With revTPSS, we obtain for AuCo7 (Fm-3m, cubic) a net magnetization of 1.5 Bohr magnetons per atom. With AM05, we obtain for Cd2FeHgTe4 (Pmm2) (+2.25% uniaxial strain along [010]) a maximum local spin moment of 3.209 μ_B.